Relaxed structures from a DFT study of these cases:
- the reaction Sn(OiPr)3* + F* + iPrOH(g) → Sn(OiPr)4* + HF(g) at a top Sn atom (originally bonded to 5 O and 1 F) on fluorinated rutile SnO2(110), with 9.3 F per nm²
- the reaction Sn(OiPr)4* → Sn vacancy + Sn(OiPr)4(g) at a top Sn atom (originally bonded to 5 O and 1 F) on fluorinated rutile SnO2(110), with 9.3 F per nm²
- the reaction Sn* + 4 F* → Sn vacancy + SnF4(g) at a top Sn atom (originally bonded to 5 O and 1 F) on fluorinated rutile SnO2(110), with 9.3 F per nm²
- the reaction Sn* + 4 F* + 4 iPrOH(g) → Sn vacancy + Sn(OiPr)4(g) + 4 HF(g) at a top Sn atom (originally bonded to 5 O and 1 F) on fluorinated rutile SnO2(110), with 9.3 F per nm²
- a top Sn atom (originally bonded to 5 O and 1 F) carrying 3 OiPr (the surface has 3 F fewer) on fluorinated rutile SnO2(110), with 9.3 F per nm²
- a top Sn atom (originally bonded to 5 O and 1 F) carrying 4 OiPr (the surface has 4 F fewer) on fluorinated rutile SnO2(110), with 9.3 F per nm²

They can include metastable forms and reference structures, such as a clean host or a free molecule. Learned potentials proposed many of the starting structures, and made any amorphous part.

A slab (C12F20H28O88Sn48), relaxed in r2SCAN+rVV10 with the first 78 atoms held:
196
Lattice="11.7086 0 0 4.0184 10.9974 0 0 0 35" pbc="T T F"
F 2.622 1.834 6.001
F 5.241 3.667 6.001
F 7.865 5.499 6.001
F 10.487 7.33 6.001
F 13.108 9.16 6
F 4.019 10.996 6
F 7.162 0.92 6.77
F 9.783 2.751 6.77
F 12.404 4.586 6.769
F 3.317 6.419 6.77
F 5.939 8.251 6.77
F 8.559 10.085 6.769
Sn 11.705 0.003 7.896
Sn 2.618 1.837 7.897
Sn 5.239 3.67 7.898
Sn 7.86 5.502 7.898
Sn 10.481 7.336 7.897
Sn 13.102 9.168 7.897
O 9.626 0.187 8.003
O 4.697 1.655 8.011
O 12.247 2.02 8.004
O 7.318 3.487 8.01
O 3.159 3.853 8.006
O 9.939 5.321 8.011
O 5.781 5.686 8.006
O 12.56 7.154 8.012
O 8.402 7.519 8.005
O 3.473 8.987 8.01
O 11.023 9.352 8.005
O 6.094 10.82 8.011
Sn 5.851 0.004 8.1
Sn 8.472 1.837 8.101
Sn 11.093 3.67 8.098
Sn 13.714 5.503 8.1
Sn 4.627 7.336 8.1
Sn 7.248 9.169 8.099
O 7.161 0.921 9.353
O 9.782 2.755 9.352
O 12.402 4.587 9.352
O 3.316 6.42 9.352
O 5.937 8.254 9.352
O 8.558 10.087 9.352
O 11.704 0.006 9.982
O 2.617 1.838 9.983
O 5.239 3.671 9.983
O 7.86 5.503 9.983
O 10.481 7.336 9.983
O 13.102 9.17 9.983
Sn 1.308 0.92 11.277
Sn 3.929 2.753 11.277
Sn 6.55 4.586 11.278
Sn 9.171 6.419 11.278
Sn 11.792 8.252 11.277
Sn 14.413 10.085 11.277
O 9.217 0.772 11.363
Sn 7.162 0.921 11.416
O 5.106 1.071 11.364
O 11.839 2.604 11.364
Sn 9.783 2.753 11.415
O 7.727 2.903 11.363
O 2.751 4.437 11.364
Sn 12.404 4.586 11.414
O 10.348 4.736 11.364
O 5.373 6.27 11.362
Sn 3.317 6.42 11.415
O 12.969 6.569 11.362
O 7.994 8.103 11.363
Sn 5.938 8.252 11.415
O 3.882 8.402 11.363
O 10.614 9.936 11.362
Sn 8.559 10.085 11.415
O 6.503 10.235 11.362
O 11.706 0.004 12.594
O 2.618 1.837 12.595
O 5.239 3.671 12.595
O 7.86 5.504 12.595
O 10.482 7.336 12.595
O 13.102 9.169 12.594
O 7.166 0.937 13.399
O 8.571 10.103 13.446
O 9.756 2.745 13.471
O 12.393 4.58 13.454
O 3.32 6.424 13.453
O 5.937 8.255 13.453
Sn 2.607 1.843 14.628
Sn 5.242 3.663 14.643
Sn 7.859 5.512 14.626
Sn 10.499 7.336 14.639
O 9.662 0.147 14.683
O 4.648 1.696 14.681
O 12.254 1.976 14.71
O 7.294 3.546 14.696
O 3.176 3.826 14.691
O 9.918 5.355 14.707
O 5.801 5.659 14.694
O 12.558 7.192 14.713
O 8.438 7.494 14.699
O 3.448 9.009 14.729
Sn 7.26 9.179 14.732
Sn 13.097 9.184 14.668
O 11.057 9.304 14.678
O 6.057 10.85 14.715
Sn 15.712 10.992 14.651
Sn 5.9 0.044 14.753
Sn 8.425 1.814 14.802
Sn 11.069 3.654 14.759
Sn 13.711 5.499 14.754
Sn 4.637 7.337 14.77
O 7.159 0.904 16.018
O 8.584 10.096 16
O 9.773 2.711 16.09
O 12.379 4.584 16.05
O 3.324 6.414 16.052
O 5.959 8.276 16.068
O 2.571 1.843 16.692
O 5.237 3.662 16.712
O 7.874 5.533 16.689
O 10.532 7.357 16.718
O 13.097 9.233 16.8
O 15.662 10.978 16.772
Sn 1.296 0.92 17.946
Sn 6.583 4.557 17.947
Sn 9.181 6.463 17.909
Sn 3.925 2.72 17.955
O 2.75 4.364 17.974
O 5.451 6.239 18.015
Sn 8.668 10.174 17.992
O 11.792 2.573 18.115
Sn 9.709 2.802 18.13
Sn 12.4 4.588 18.108
O 10.322 4.776 18.081
Sn 3.367 6.347 18.097
O 12.983 6.608 18.067
O 8.071 8.159 18.108
Sn 6.002 8.254 18.146
Sn 11.788 8.3 18.063
O 3.91 8.365 18.134
Sn 14.442 9.999 18.1
O 6.548 10.279 18.119
O 4.891 1.082 18.331
O 7.766 3.063 18.351
O 10.533 9.756 18.446
O 9.431 0.746 18.625
F 2.455 1.919 19.325
F 5.189 3.728 19.294
F 7.839 5.71 19.278
F 10.503 7.141 19.344
F 4.187 10.903 19.359
O 13.118 9.151 19.557
F 12.42 4.639 20.035
F 3.473 6.064 19.991
F 6.016 8.278 20.074
H 5.865 1.414 20.19
O 9.739 2.759 20.32
H 13.154 7.2 20.293
H 9.65 4.791 20.42
Sn 8.905 0.907 20.574
H 9.657 9.946 20.562
C 13.262 8.186 20.743
H 3.726 8.427 20.785
H 7.363 3.769 20.861
H 8.126 10.819 20.902
C 9.496 3.98 21.126
C 5.886 0.999 21.196
H 11.141 8.394 21.184
C 9.166 10.67 21.215
C 14.591 8.262 21.452
H 5.126 10.707 21.482
O 7.269 0.764 21.59
O 10.199 0.072 21.741
C 8.082 3.982 21.651
C 12.109 8.458 21.677
H 4.205 2.086 21.945
H 11.525 3.998 21.868
H 3.049 7.288 21.912
H 11.421 1.736 21.997
H 5.724 2.952 22.14
H 7.843 4.962 22.069
C 5.265 1.968 22.183
C 10.51 4.114 22.239
H 14.574 9.031 22.214
H 12.207 9.432 22.16
H 9.145 10.248 22.223
H 7.968 3.238 22.443
C 11.215 0.779 22.485
H 12.137 7.693 22.457
C 4.806 10.959 22.491
H 10.417 5.125 22.646
H 1.577 0.544 22.972
H 10.313 3.415 23.05
H 4.681 10.031 23.05
H 5.35 1.578 23.2
C 10.693 1.001 23.894
H 9.732 1.52 23.886
H 10.546 0.036 24.384
H 11.4 1.587 24.484

A slab (C12F20H28O88Sn48), relaxed in r2SCAN+rVV10 with the first 78 atoms held:
196
Lattice="11.7086 0 0 4.0184 10.9974 0 0 0 35" pbc="T T F"
F 2.622 1.834 6.001
F 5.241 3.667 6.001
F 7.865 5.499 6.001
F 10.487 7.33 6.001
F 13.108 9.16 6
F 4.019 10.996 6
F 7.162 0.92 6.77
F 9.783 2.751 6.77
F 12.404 4.586 6.769
F 3.317 6.419 6.77
F 5.939 8.251 6.77
F 8.559 10.085 6.769
Sn 11.705 0.003 7.896
Sn 2.618 1.837 7.897
Sn 5.239 3.67 7.898
Sn 7.86 5.502 7.898
Sn 10.481 7.336 7.897
Sn 13.102 9.168 7.897
O 9.626 0.187 8.003
O 4.697 1.655 8.011
O 12.247 2.02 8.004
O 7.318 3.487 8.01
O 3.159 3.853 8.006
O 9.939 5.321 8.011
O 5.781 5.686 8.006
O 12.56 7.154 8.012
O 8.402 7.519 8.005
O 3.473 8.987 8.01
O 11.023 9.352 8.005
O 6.094 10.82 8.011
Sn 5.851 0.004 8.1
Sn 8.472 1.837 8.101
Sn 11.093 3.67 8.098
Sn 13.714 5.503 8.1
Sn 4.627 7.336 8.1
Sn 7.248 9.169 8.099
O 7.161 0.921 9.353
O 9.782 2.755 9.352
O 12.402 4.587 9.352
O 3.316 6.42 9.352
O 5.937 8.254 9.352
O 8.558 10.087 9.352
O 11.704 0.006 9.982
O 2.617 1.838 9.983
O 5.239 3.671 9.983
O 7.86 5.503 9.983
O 10.481 7.336 9.983
O 13.102 9.17 9.983
Sn 1.308 0.92 11.277
Sn 3.929 2.753 11.277
Sn 6.55 4.586 11.278
Sn 9.171 6.419 11.278
Sn 11.792 8.252 11.277
Sn 14.413 10.085 11.277
O 9.217 0.772 11.363
Sn 7.162 0.921 11.416
O 5.106 1.071 11.364
O 11.839 2.604 11.364
Sn 9.783 2.753 11.415
O 7.727 2.903 11.363
O 2.751 4.437 11.364
Sn 12.404 4.586 11.414
O 10.348 4.736 11.364
O 5.373 6.27 11.362
Sn 3.317 6.42 11.415
O 12.969 6.569 11.362
O 7.994 8.103 11.363
Sn 5.938 8.252 11.415
O 3.882 8.402 11.363
O 10.614 9.936 11.362
Sn 8.559 10.085 11.415
O 6.503 10.235 11.362
O 11.706 0.004 12.594
O 2.618 1.837 12.595
O 5.239 3.671 12.595
O 7.86 5.504 12.595
O 10.482 7.336 12.595
O 13.102 9.169 12.594
O 7.172 0.939 13.401
O 5.935 8.254 13.45
O 8.574 10.103 13.443
O 9.758 2.745 13.478
O 12.388 4.578 13.46
O 3.316 6.422 13.453
Sn 2.607 1.843 14.63
Sn 5.241 3.662 14.642
Sn 7.859 5.514 14.624
Sn 10.501 7.334 14.638
Sn 15.713 10.993 14.647
O 9.663 0.149 14.686
O 4.648 1.695 14.678
O 12.254 1.976 14.714
O 7.294 3.548 14.696
O 3.175 3.825 14.69
O 9.918 5.354 14.705
O 5.8 5.658 14.694
O 12.559 7.192 14.712
O 8.439 7.496 14.696
O 3.448 9.01 14.728
Sn 7.26 9.18 14.724
Sn 13.097 9.186 14.66
O 11.056 9.303 14.677
O 6.057 10.852 14.71
Sn 5.903 0.045 14.75
Sn 8.428 1.819 14.813
Sn 11.066 3.652 14.775
Sn 13.707 5.495 14.759
Sn 4.633 7.335 14.767
O 7.158 0.905 16.021
O 8.574 10.111 15.992
O 9.773 2.711 16.117
O 12.381 4.576 16.068
O 3.321 6.411 16.052
O 5.96 8.278 16.056
O 2.569 1.848 16.699
O 5.234 3.651 16.709
O 7.881 5.533 16.684
O 10.543 7.34 16.711
O 13.095 9.24 16.788
O 15.665 10.985 16.768
Sn 1.295 0.92 17.95
Sn 6.581 4.562 17.935
Sn 9.183 6.465 17.904
Sn 3.929 2.717 17.966
O 2.757 4.364 17.989
O 5.454 6.242 17.988
Sn 8.668 10.175 17.982
Sn 12.405 4.58 18.134
O 10.327 4.785 18.113
Sn 3.373 6.343 18.099
O 12.986 6.601 18.083
O 8.074 8.16 18.09
Sn 6.005 8.253 18.129
Sn 11.792 8.303 18.051
O 3.914 8.361 18.11
Sn 14.445 9.995 18.076
O 6.546 10.277 18.109
O 11.777 2.566 18.164
Sn 9.688 2.818 18.174
O 7.749 3.06 18.331
O 4.867 1.076 18.386
O 10.542 9.772 18.373
O 9.537 0.761 18.729
F 2.441 1.919 19.332
F 5.186 3.754 19.28
F 7.839 5.708 19.269
F 10.497 7.199 19.324
F 4.21 10.843 19.358
O 13.137 9.135 19.538
H 6.404 0.87 19.918
F 3.535 6.101 19.999
F 12.474 4.589 20.061
F 6.039 8.258 20.058
H 13.411 7.195 20.27
O 9.649 2.847 20.41
H 10.242 5.385 20.488
Sn 9.293 0.886 20.746
C 13.395 8.188 20.707
H 3.833 8.513 20.657
H 9.858 9.586 20.724
H 8.049 4.083 20.818
H 8.436 10.656 20.852
C 6.299 0.688 20.987
H 12.17 1.598 21.002
H 11.285 8.079 21.222
C 9.45 10.463 21.222
H 4.679 2.053 21.314
C 8.989 3.833 21.309
H 6.253 2.816 21.441
C 9.86 5.055 21.443
C 14.713 8.488 21.36
H 5.271 10.236 21.389
O 7.612 0.403 21.562
C 5.702 1.905 21.667
C 12.248 8.279 21.685
H 9.268 5.861 21.883
H 14.677 9.414 21.93
C 12.027 1.122 21.976
H 3.222 7.667 22.046
O 10.678 0.562 22.062
H 10.722 4.857 22.08
H 2.326 0.409 22.163
H 12.207 9.245 22.186
C 5.333 10.993 22.167
H 9.362 10.249 22.291
H 12.415 7.501 22.434
H 5.676 1.758 22.75
H 8.089 2.348 22.66
C 8.713 3.241 22.679
H 11.598 3.065 22.829
C 12.19 2.18 23.049
H 1.527 2.49 23.094
H 5.168 10.513 23.135
H 9.636 3.018 23.211
H 8.164 3.99 23.254
H 11.901 1.78 24.024

A slab (C12F20H28O88Sn48), relaxed in r2SCAN+rVV10 with the first 78 atoms held:
196
Lattice="11.7086 0 0 4.0184 10.9974 0 0 0 35" pbc="T T F"
F 2.622 1.834 6.001
F 5.241 3.667 6.001
F 7.865 5.499 6.001
F 10.487 7.33 6.001
F 13.108 9.16 6
F 4.019 10.996 6
F 7.162 0.92 6.77
F 9.783 2.751 6.77
F 12.404 4.586 6.769
F 3.317 6.419 6.77
F 5.939 8.251 6.77
F 8.559 10.085 6.769
Sn 11.705 0.003 7.896
Sn 2.618 1.837 7.897
Sn 5.239 3.67 7.898
Sn 7.86 5.502 7.898
Sn 10.481 7.336 7.897
Sn 13.102 9.168 7.897
O 9.626 0.187 8.003
O 4.697 1.655 8.011
O 12.247 2.02 8.004
O 7.318 3.487 8.01
O 3.159 3.853 8.006
O 9.939 5.321 8.011
O 5.781 5.686 8.006
O 12.56 7.154 8.012
O 8.402 7.519 8.005
O 3.473 8.987 8.01
O 11.023 9.352 8.005
O 6.094 10.82 8.011
Sn 5.851 0.004 8.1
Sn 8.472 1.837 8.101
Sn 11.093 3.67 8.098
Sn 13.714 5.503 8.1
Sn 4.627 7.336 8.1
Sn 7.248 9.169 8.099
O 7.161 0.921 9.353
O 9.782 2.755 9.352
O 12.402 4.587 9.352
O 3.316 6.42 9.352
O 5.937 8.254 9.352
O 8.558 10.087 9.352
O 11.704 0.006 9.982
O 2.617 1.838 9.983
O 5.239 3.671 9.983
O 7.86 5.503 9.983
O 10.481 7.336 9.983
O 13.102 9.17 9.983
Sn 1.308 0.92 11.277
Sn 3.929 2.753 11.277
Sn 6.55 4.586 11.278
Sn 9.171 6.419 11.278
Sn 11.792 8.252 11.277
Sn 14.413 10.085 11.277
O 9.217 0.772 11.363
Sn 7.162 0.921 11.416
O 5.106 1.071 11.364
O 11.839 2.604 11.364
Sn 9.783 2.753 11.415
O 7.727 2.903 11.363
O 2.751 4.437 11.364
Sn 12.404 4.586 11.414
O 10.348 4.736 11.364
O 5.373 6.27 11.362
Sn 3.317 6.42 11.415
O 12.969 6.569 11.362
O 7.994 8.103 11.363
Sn 5.938 8.252 11.415
O 3.882 8.402 11.363
O 10.614 9.936 11.362
Sn 8.559 10.085 11.415
O 6.503 10.235 11.362
O 11.706 0.004 12.594
O 2.618 1.837 12.595
O 5.239 3.671 12.595
O 7.86 5.504 12.595
O 10.482 7.336 12.595
O 13.102 9.169 12.594
O 7.177 0.938 13.402
O 8.577 10.101 13.445
O 9.757 2.74 13.478
O 12.386 4.577 13.461
O 3.315 6.423 13.455
O 5.937 8.255 13.453
Sn 2.609 1.843 14.632
Sn 5.238 3.663 14.642
Sn 7.858 5.516 14.625
Sn 10.499 7.332 14.636
Sn 15.72 10.995 14.639
Sn 5.903 0.043 14.747
O 9.666 0.142 14.704
O 4.649 1.696 14.677
O 12.259 1.978 14.711
O 7.291 3.549 14.701
O 3.17 3.826 14.686
O 9.916 5.354 14.709
O 5.798 5.66 14.694
O 12.556 7.187 14.706
O 8.441 7.499 14.691
O 3.449 9.009 14.729
Sn 7.263 9.181 14.73
Sn 13.097 9.179 14.654
O 11.057 9.299 14.683
O 6.065 10.852 14.696
Sn 8.428 1.818 14.824
Sn 11.064 3.649 14.776
Sn 13.704 5.493 14.761
Sn 4.634 7.335 14.768
O 7.155 0.896 16.02
O 8.581 10.109 16.003
O 9.781 2.709 16.113
O 12.368 4.588 16.074
O 3.315 6.417 16.055
O 5.96 8.281 16.065
O 2.575 1.844 16.703
O 5.205 3.674 16.705
O 7.868 5.569 16.679
O 10.541 7.336 16.718
O 4.009 10.973 16.742
O 13.109 9.181 16.786
Sn 6.569 4.572 17.92
Sn 9.19 6.455 17.913
Sn 1.299 0.931 17.963
Sn 3.928 2.718 17.973
O 2.737 4.363 17.977
O 5.449 6.25 18.004
Sn 11.784 8.294 18.049
Sn 14.474 9.993 18.009
Sn 8.68 10.185 17.996
Sn 12.383 4.572 18.141
Sn 3.368 6.335 18.098
O 12.978 6.62 18.108
O 8.092 8.17 18.106
Sn 6.017 8.259 18.138
O 3.912 8.358 18.131
O 6.55 10.286 18.13
O 11.759 2.557 18.171
Sn 9.655 2.773 18.181
O 7.716 3.05 18.208
O 10.306 4.758 18.152
O 4.89 1.083 18.398
O 10.579 9.789 18.389
O 9.43 0.684 18.515
F 2.448 1.931 19.339
F 5.177 3.75 19.284
F 7.846 5.714 19.255
F 10.505 7.181 19.347
F 4.157 10.895 19.338
O 13.152 9.284 19.64
F 3.491 6.078 19.994
F 12.482 4.612 20.061
F 6.033 8.265 20.065
H 13.303 7.283 20.225
O 9.404 2.515 20.312
H 9.634 9.661 20.393
Sn 8.904 0.505 20.485
H 5.749 1.219 20.463
H 3.826 8.458 20.731
C 13.37 8.226 20.76
H 9.993 5.141 20.903
H 8.109 10.48 20.884
H 6.942 3.05 21.028
H 7.49 4.732 20.988
C 9.153 10.278 21.153
C 5.887 0.59 21.345
H 11.254 8.306 21.262
H 5.038 10.482 21.315
C 14.71 8.341 21.43
H 11.522 1.734 21.505
C 9.042 3.304 21.504
C 7.603 3.779 21.492
O 7.295 0.342 21.551
C 10.03 4.42 21.72
C 12.23 8.339 21.74
H 11.051 4.054 21.798
O 10.175 0.197 21.935
H 3.174 7.39 21.936
H 9.136 9.693 22.075
C 0.887 0.024 22.248
C 11.377 0.938 22.245
H 14.714 9.147 22.152
H 9.143 2.575 22.312
H 1.778 0.63 22.426
H 12.304 7.473 22.403
H 12.304 9.24 22.35
H 4.304 1.482 22.484
H 7.282 3.92 22.526
C 5.373 1.288 22.592
H 9.767 4.944 22.642
H 5.876 2.235 22.764
H 4.83 10.29 23.056
H 5.523 0.648 23.463
C 11.214 1.54 23.634
H 10.371 2.224 23.705
H 12.119 2.087 23.908
H 11.063 0.738 24.36

A slab (C12F20H28O88Sn48), relaxed in r2SCAN+rVV10 with the first 78 atoms held:
196
Lattice="11.7086 0 0 4.0184 10.9974 0 0 0 35" pbc="T T F"
F 2.622 1.834 6.001
F 5.241 3.667 6.001
F 7.865 5.499 6.001
F 10.487 7.33 6.001
F 13.108 9.16 6
F 4.019 10.996 6
F 7.162 0.92 6.77
F 9.783 2.751 6.77
F 12.404 4.586 6.769
F 3.317 6.419 6.77
F 5.939 8.251 6.77
F 8.559 10.085 6.769
Sn 11.705 0.003 7.896
Sn 2.618 1.837 7.897
Sn 5.239 3.67 7.898
Sn 7.86 5.502 7.898
Sn 10.481 7.336 7.897
Sn 13.102 9.168 7.897
O 9.626 0.187 8.003
O 4.697 1.655 8.011
O 12.247 2.02 8.004
O 7.318 3.487 8.01
O 3.159 3.853 8.006
O 9.939 5.321 8.011
O 5.781 5.686 8.006
O 12.56 7.154 8.012
O 8.402 7.519 8.005
O 3.473 8.987 8.01
O 11.023 9.352 8.005
O 6.094 10.82 8.011
Sn 5.851 0.004 8.1
Sn 8.472 1.837 8.101
Sn 11.093 3.67 8.098
Sn 13.714 5.503 8.1
Sn 4.627 7.336 8.1
Sn 7.248 9.169 8.099
O 7.161 0.921 9.353
O 9.782 2.755 9.352
O 12.402 4.587 9.352
O 3.316 6.42 9.352
O 5.937 8.254 9.352
O 8.558 10.087 9.352
O 11.704 0.006 9.982
O 2.617 1.838 9.983
O 5.239 3.671 9.983
O 7.86 5.503 9.983
O 10.481 7.336 9.983
O 13.102 9.17 9.983
Sn 1.308 0.92 11.277
Sn 3.929 2.753 11.277
Sn 6.55 4.586 11.278
Sn 9.171 6.419 11.278
Sn 11.792 8.252 11.277
Sn 14.413 10.085 11.277
O 9.217 0.772 11.363
Sn 7.162 0.921 11.416
O 5.106 1.071 11.364
O 11.839 2.604 11.364
Sn 9.783 2.753 11.415
O 7.727 2.903 11.363
O 2.751 4.437 11.364
Sn 12.404 4.586 11.414
O 10.348 4.736 11.364
O 5.373 6.27 11.362
Sn 3.317 6.42 11.415
O 12.969 6.569 11.362
O 7.994 8.103 11.363
Sn 5.938 8.252 11.415
O 3.882 8.402 11.363
O 10.614 9.936 11.362
Sn 8.559 10.085 11.415
O 6.503 10.235 11.362
O 11.706 0.004 12.594
O 2.618 1.837 12.595
O 5.239 3.671 12.595
O 7.86 5.504 12.595
O 10.482 7.336 12.595
O 13.102 9.169 12.594
O 7.168 0.942 13.4
O 8.568 10.107 13.444
O 9.757 2.748 13.475
O 12.389 4.581 13.456
O 3.315 6.427 13.452
O 5.933 8.258 13.45
Sn 2.608 1.844 14.63
Sn 5.24 3.663 14.644
Sn 7.858 5.515 14.623
Sn 10.5 7.337 14.639
Sn 15.711 10.993 14.65
Sn 5.901 0.046 14.749
O 9.661 0.149 14.679
O 4.649 1.696 14.677
O 12.255 1.975 14.715
O 7.294 3.547 14.698
O 3.175 3.827 14.686
O 9.919 5.356 14.714
O 5.799 5.659 14.691
O 12.558 7.196 14.719
O 8.439 7.497 14.692
O 3.442 9.011 14.739
Sn 7.26 9.181 14.727
Sn 13.092 9.189 14.668
O 11.053 9.306 14.668
O 6.055 10.852 14.721
Sn 8.425 1.817 14.806
Sn 11.068 3.653 14.769
Sn 13.709 5.499 14.755
Sn 4.632 7.336 14.767
O 7.163 0.896 16.02
O 8.586 10.101 15.997
O 9.779 2.695 16.102
O 12.386 4.577 16.055
O 3.322 6.411 16.051
O 5.957 8.279 16.054
O 2.582 1.847 16.696
O 5.233 3.652 16.711
O 7.871 5.545 16.679
O 10.532 7.37 16.719
O 13.059 9.268 16.806
O 15.648 10.991 16.777
Sn 1.298 0.924 17.939
Sn 6.582 4.566 17.933
Sn 9.182 6.465 17.902
Sn 3.934 2.715 17.975
O 2.756 4.365 18.001
O 5.448 6.243 17.986
Sn 8.666 10.173 17.99
O 11.793 2.573 18.128
Sn 9.696 2.811 18.148
Sn 12.401 4.587 18.117
O 10.326 4.779 18.063
Sn 3.369 6.348 18.1
O 12.984 6.605 18.068
O 8.064 8.158 18.086
Sn 5.999 8.252 18.124
Sn 11.776 8.298 18.083
O 3.906 8.375 18.108
Sn 14.426 10.006 18.092
O 6.54 10.278 18.109
O 7.761 3.069 18.314
O 4.881 1.071 18.382
O 10.497 9.722 18.521
O 9.567 0.776 18.823
F 2.441 1.918 19.33
F 5.186 3.764 19.285
F 7.844 5.708 19.265
F 10.503 7.113 19.348
F 4.208 10.878 19.375
O 13.133 9.109 19.526
F 12.427 4.64 20.046
F 3.532 6.124 20.003
F 6.026 8.243 20.053
H 6.546 1.897 20.233
O 9.836 2.932 20.316
H 13.432 7.192 20.297
H 9.83 4.952 20.541
C 13.396 8.198 20.703
H 3.837 8.531 20.664
Sn 9.64 1.006 20.861
H 5.035 1.293 20.88
H 7.469 3.981 20.871
H 10.758 10.515 20.899
C 6.067 1.532 21.142
H 5.473 10.36 21.056
C 9.607 4.106 21.189
H 11.273 8.216 21.193
C 14.705 8.543 21.354
H 0.898 1.826 21.454
C 6.759 0.3 21.665
C 8.179 4.133 21.678
C 12.246 8.31 21.674
H 6.057 2.319 21.897
H 14.659 9.501 21.876
O 8.143 0.58 22.004
H 11.605 3.996 21.988
C 5.624 10.856 22.008
H 2.648 0.182 22.061
H 7.971 5.101 22.136
H 3.21 7.773 22.098
O 11.017 0.677 22.187
C 0.708 1.064 22.22
H 12.296 9.249 22.221
C 10.58 4.073 22.339
H 8.024 3.356 22.432
H 12.341 7.488 22.387
H 5.455 10.123 22.801
H 9.1 10.53 22.762
H 10.476 4.998 22.912
H 10.341 3.243 23.008
C 10.141 10.801 22.95
H 10.656 9.93 23.35
C 0.965 1.639 23.605
H 6.142 0.593 23.704
H 2.02 1.907 23.695
H 12.077 2.522 23.809
H 0.737 0.882 24.357

A molecule (C12H28O4Sn), relaxed in r2SCAN+rVV10:
45
C12H28O4Sn
Sn -0.014 -0.165 -0.171
O 1.772 0.611 -0.396
C 2.134 1.188 -1.66
C 3.556 1.689 -1.508
C 1.173 2.298 -2.047
H 2.105 0.405 -2.431
H 4.216 0.875 -1.21
H 3.597 2.466 -0.742
H 3.92 2.107 -2.449
H 1.155 3.066 -1.272
H 0.155 1.916 -2.178
H 1.471 2.759 -2.991
O -0.416 -1.008 -1.89
C -1.777 -1.334 -2.212
C -1.752 -1.969 -3.588
C -2.379 -2.256 -1.166
H -2.366 -0.407 -2.25
H -2.765 -2.205 -3.921
H -1.168 -2.89 -3.563
H -1.297 -1.292 -4.311
H -1.787 -3.169 -1.084
H -3.404 -2.525 -1.429
H -2.41 -1.775 -0.183
O 0.087 -1.362 1.372
C 1.344 -1.882 1.835
C 1.024 -3.119 2.652
C 2.085 -0.832 2.644
H 1.965 -2.172 0.975
H 0.394 -2.847 3.501
H 0.487 -3.849 2.046
H 1.938 -3.579 3.029
H 2.322 0.035 2.025
H 3.022 -1.235 3.033
H 1.468 -0.513 3.487
O -1.525 1.033 0.176
C -1.756 1.505 1.512
C -0.596 2.361 1.988
C -3.06 2.277 1.476
H -1.864 0.643 2.185
H -0.777 2.739 2.997
H -0.457 3.21 1.316
H 0.336 1.788 2.014
H -2.967 3.134 0.806
H -3.321 2.639 2.472
H -3.868 1.642 1.112

A molecule (C12H28O4Sn), relaxed in r2SCAN+rVV10:
45
C12H28O4Sn
Sn 0.186 0.441 -0.119
O 0.771 1.382 -1.724
C 2.117 1.199 -2.191
C 2.277 2.115 -3.389
C 2.379 -0.256 -2.541
H 2.817 1.508 -1.403
H 2.065 3.146 -3.108
H 1.582 1.822 -4.178
H 3.294 2.06 -3.781
H 1.668 -0.594 -3.298
H 2.283 -0.897 -1.66
H 3.391 -0.385 -2.93
O -0.615 -1.328 -0.444
C -1.899 -1.483 -1.052
C -1.949 -2.891 -1.617
C -2.156 -0.434 -2.12
H -2.668 -1.39 -0.269
H -1.202 -3.002 -2.406
H -1.736 -3.62 -0.835
H -2.935 -3.104 -2.034
H -2.139 0.58 -1.702
H -3.136 -0.576 -2.578
H -1.393 -0.491 -2.899
O 1.821 0.169 0.915
C 1.782 -0.318 2.264
C 3.11 0.049 2.897
C 1.53 -1.815 2.281
H 0.976 0.191 2.814
H 3.924 -0.426 2.346
H 3.259 1.128 2.873
H 3.148 -0.288 3.934
H 0.588 -2.063 1.788
H 1.494 -2.191 3.306
H 2.333 -2.33 1.749
O -1.07 1.649 0.777
C -2.307 1.204 1.34
C -2.992 2.438 1.897
C -2.086 0.145 2.407
H -2.939 0.781 0.544
H -2.38 2.877 2.687
H -3.127 3.183 1.114
H -3.969 2.181 2.311
H -1.461 0.548 3.207
H -3.037 -0.174 2.84
H -1.597 -0.741 1.99
